DFT results

r²SCAN run on triclinic Dy₂Zn(SO₄)₂(TeO₃)₂ [P1̄] finished: Dy 5d orbital occupancy per atom = 1.1, normalized first moment of the occupied Dy 5d projected density of states about the VBM = -3.59 eV, Zn 3d orbital occupancy per atom = 9.9, normalized first moment of the occupied Zn 3d projected density of states about the VBM = -3.96 eV, Te 5s orbital occupancy per atom = 1.3, normalized first moment of the occupied Te 5s projected density of states about the VBM = -7.77 eV
r²SCAN run on CrRh2Te4 [C2/m] finished: Cr 3d orbital occupancy per atom = 4.9, band center ε_3d − EF of occupied Cr states = -2.27 eV, Rh 4d orbital occupancy per atom = 8.3, band center ε_4d − EF of occupied Rh states = -2.97 eV, Te 5s orbital occupancy per atom = 1.8, band center ε_5s − EF of occupied Te states = -12.10 eV
r²SCAN run on tetragonal La₂NiCu₃Si₄ [P4̄m2] finished: La 5d orbital occupancy per atom = 2.4, band center ε_5d − EF of occupied La states = -2.79 eV, La 4f orbital occupancy per atom = 0.2, band center ε_4f − EF of occupied La states = -2.10 eV, Ni 3d orbital occupancy per atom = 8.9, band center ε_3d − EF of occupied Ni states = -1.93 eV
r²SCAN run on tetragonal La₂TiPd₃Sn₄ [P4̄m2] finished: Pd 4d orbital occupancy per atom = 9.3, band center ε_4d − EF of occupied Pd states = -3.31 eV, Sn 5s orbital occupancy per atom = 1.4, band center ε_5s − EF of occupied Sn states = -7.60 eV, Sn 5p orbital occupancy per atom = 2.9, band center ε_5p − EF of occupied Sn states = -2.66 eV
r²SCAN run on cubic HfRhIrSn [F4̄3m] finished: Sn 5s orbital occupancy per atom = 1.3, band center ε_5s − EF of occupied Sn states = -9.34 eV, Sn 5p orbital occupancy per atom = 2.8, band center ε_5p − EF of occupied Sn states = -4.83 eV
r2SCAN+rVV10 run on K3Tm3NpS8 [R-3m] finished: S 3p orbital occupancy per atom = 4.8, normalized first moment of the occupied S 3p projected density of states about the VBM = -1.90 eV
r²SCAN run on rhombohedral RbZn₂(BO₃)Br₂ [R32] finished: Rb 4p orbital occupancy per atom = 6.0, normalized first moment of the occupied Rb 4p projected density of states about the VBM = -8.92 eV, Zn 3d orbital occupancy per atom = 10, normalized first moment of the occupied Zn 3d projected density of states about the VBM = -4.17 eV, B 2p orbital occupancy per atom = 1.0, normalized first moment of the occupied B 2p projected density of states about the VBM = -4.38 eV
r²SCAN run on tetragonal La₂Pt₆AlB [I4mm] finished: Al 3p orbital occupancy per atom = 2.2, band center ε_3p − EF of occupied Al states = -3.74 eV, B 2p orbital occupancy per atom = 2.4, band center ε_2p − EF of occupied B states = -4.45 eV
r2SCAN+U run on tetragonal ZnCoGeO₄ [P4₁22] finished: Zn 3d orbital occupancy per atom = 9.9, normalized first moment of the occupied Zn 3d projected density of states about the VBM = -5.04 eV, Co 3d orbital occupancy per atom = 7.2, normalized first moment of the occupied Co 3d projected density of states about the VBM = -2.33 eV, Ge 4s orbital occupancy per atom = 0.6, normalized first moment of the occupied Ge 4s projected density of states about the VBM = -8.42 eV
r²SCAN run on orthorhombic YIrGa₂ [Cmcm] finished: Y 4d orbital occupancy per atom = 2.0, band center ε_4d − EF of occupied Y states = -2.73 eV, Ir 5d orbital occupancy per atom = 8.1, band center ε_5d − EF of occupied Ir states = -2.67 eV, Ga 4s orbital occupancy per atom = 1.1, band center ε_4s − EF of occupied Ga states = -6.82 eV
r²SCAN run on tetragonal Rh₂CrSn [P4/mmm] finished: Sn 5p orbital occupancy per atom = 2.6, band center ε_5p − EF of occupied Sn states = -4.37 eV
r²SCAN run on rhombohedral NaAlTa(PO₄)₃ [R3c] finished: Al 3p orbital occupancy per atom = 0.8, normalized first moment of the occupied Al 3p projected density of states about the VBM = -5.66 eV, Ta 5d orbital occupancy per atom = 2.4, normalized first moment of the occupied Ta 5d projected density of states about the VBM = -5.12 eV, P 3p orbital occupancy per atom = 1.1, normalized first moment of the occupied P 3p projected density of states about the VBM = -5.46 eV
r²SCAN run on orthorhombic TiNbAs [Pmmn] finished: As 4p orbital occupancy per atom = 3.8, band center ε_4p − EF of occupied As states = -4.44 eV
r2SCAN+rVV10 run on monoclinic RbSc₅Se₈ [C2/m] finished: Rb 4p orbital occupancy per atom = 6.0, normalized first moment of the occupied Rb 4p projected density of states about the VBM = -10.99 eV, Sc 3d orbital occupancy per atom = 1.6, Se 4p orbital occupancy per atom = 4.8, normalized first moment of the occupied Se 4p projected density of states about the VBM = -2.20 eV
r²SCAN run on monoclinic La₃Au₇Ge₄ [C2/m] finished: La 5d orbital occupancy per atom = 2.2, band center ε_5d − EF of occupied La states = -2.94 eV, La 4f orbital occupancy per atom = 0.2, band center ε_4f − EF of occupied La states = -2.19 eV, Au 5d orbital occupancy per atom = 9.6, band center ε_5d − EF of occupied Au states = -4.84 eV
r²SCAN run on LaIrGe [Pnma] finished: La 5d orbital occupancy per atom = 2.2, band center ε_5d − EF of occupied La states = -2.80 eV, La 4f orbital occupancy per atom = 0.2, band center ε_4f − EF of occupied La states = -1.97 eV, Ir 5d orbital occupancy per atom = 8.0, band center ε_5d − EF of occupied Ir states = -2.61 eV
r2SCAN+U run on trigonal BiNiV₂O₈ [P3̄m1] finished: Bi 6s orbital occupancy per atom = 1.6, normalized first moment of the occupied Bi 6s projected density of states about the VBM = -8.49 eV, Bi 6p orbital occupancy per atom = 1.1, normalized first moment of the occupied Bi 6p projected density of states about the VBM = -4.43 eV, Ni 3d orbital occupancy per atom = 8.1, normalized first moment of the occupied Ni 3d projected density of states about the VBM = -2.94 eV
r2SCAN+rVV10 run on Fe3GeTe2 [P63/mmc] finished: Fe 3d orbital occupancy per atom = 6.8, band center ε_3d − EF of occupied Fe states = -2.69 eV, Ge 4s orbital occupancy per atom = 1.5, band center ε_4s − EF of occupied Ge states = -9.76 eV, Ge 4p orbital occupancy per atom = 3.0, band center ε_4p − EF of occupied Ge states = -4.54 eV
r²SCAN run on Nb3O8 [Pmma] finished: Nb 4d orbital occupancy per atom = 2.4, band center ε_4d − EF of occupied Nb states = -3.68 eV, O 2p orbital occupancy per atom = 4.8, band center ε_2p − EF of occupied O states = -2.34 eV
r2SCAN+rVV10 run on monoclinic C₁₅H₉NO₃ [P2₁] finished: N 2p orbital occupancy per atom = 1.9, normalized first moment of the occupied N 2p projected density of states about the VBM = -7.86 eV
r²SCAN run on Y3Ru4Ga4 [Immm] finished: Y 4d orbital occupancy per atom = 2.0, band center ε_4d − EF of occupied Y states = -2.32 eV, Ru 4d orbital occupancy per atom = 7.4, band center ε_4d − EF of occupied Ru states = -2.03 eV, Ga 4s orbital occupancy per atom = 1.1, band center ε_4s − EF of occupied Ga states = -6.77 eV
r2SCAN+rVV10 run on triclinic C₁₂H₁₀Cl₂HgN₄ [P1̄] finished: Hg 5d orbital occupancy per atom = 9.9, normalized first moment of the occupied Hg 5d projected density of states about the VBM = -5.22 eV, C 2p orbital occupancy per atom = 2.8, normalized first moment of the occupied C 2p projected density of states about the VBM = -4.68 eV, N 2p orbital occupancy per atom = 3.2, normalized first moment of the occupied N 2p projected density of states about the VBM = -4.36 eV
r²SCAN run on γ-brass Au₉In₄ finished: Au 5d orbital occupancy per atom = 9.7, band center ε_5d − EF of occupied Au states = -4.88 eV, In 5s orbital occupancy per atom = 1.3, band center ε_5s − EF of occupied In states = -6.13 eV, In 5p orbital occupancy per atom = 2.3, band center ε_5p − EF of occupied In states = -4.18 eV
r²SCAN run on orthorhombic Mn₂CuSn₂ [Pmma] finished: Sn 5p orbital occupancy per atom = 3.1, band center ε_5p − EF of occupied Sn states = -3.33 eV
r2SCAN+U run on monoclinic MnF₃ [C2/c] finished: Mn 3d orbital occupancy per atom = 4.7, normalized first moment of the occupied Mn 3d projected density of states about the VBM = -3.85 eV, F 2p orbital occupancy per atom = 5.6, normalized first moment of the occupied F 2p projected density of states about the VBM = -4.04 eV
r²SCAN run on tetragonal HfTiPdAg [P4mm] finished: Ag 4d orbital occupancy per atom = 9.7, band center ε_4d − EF of occupied Ag states = -5.30 eV
r2SCAN+rVV10 run on rhombohedral Bi₃S₄ [R3̄m] finished: Bi 6s orbital occupancy per atom = 2.0, band center ε_6s − EF of occupied Bi states = -11.51 eV, Bi 6p orbital occupancy per atom = 2.3, S 3p orbital occupancy per atom = 4.6, band center ε_3p − EF of occupied S states = -3.98 eV
r2SCAN+U run on triclinic Ni₂CoTi₃(PO₄)₆ [P1] finished: Ni 3d orbital occupancy per atom = 8.2, normalized first moment of the occupied Ni 3d projected density of states about the VBM = -4.28 eV, Co 3d orbital occupancy per atom = 7.2, normalized first moment of the occupied Co 3d projected density of states about the VBM = -2.18 eV, Ti 3d orbital occupancy per atom = 1.9, normalized first moment of the occupied Ti 3d projected density of states about the VBM = -5.51 eV
r²SCAN run on Zr4O [Pm-3m] finished: Zr 4d orbital occupancy per atom = 3.0, band center ε_4d − EF of occupied Zr states = -1.54 eV, O 2p orbital occupancy per atom = 4.8, band center ε_2p − EF of occupied O states = -6.99 eV
r²SCAN run on RbVWO6 [P312] finished: Rb 4p orbital occupancy per atom = 6.0, normalized first moment of the occupied Rb 4p projected density of states about the VBM = -7.89 eV, V 3d orbital occupancy per atom = 2.8, normalized first moment of the occupied V 3d projected density of states about the VBM = -3.52 eV, W 5d orbital occupancy per atom = 3.0, normalized first moment of the occupied W 5d projected density of states about the VBM = -4.27 eV
r2SCAN+rVV10 run on C10H16N2O4 [P21] finished: N 2p orbital occupancy per atom = 2.6, normalized first moment of the occupied N 2p projected density of states about the VBM = -7.39 eV
r²SCAN run on Heusler Co₂NbGa finished: Ga 4p orbital occupancy per atom = 2.6, band center ε_4p − EF of occupied Ga states = -3.62 eV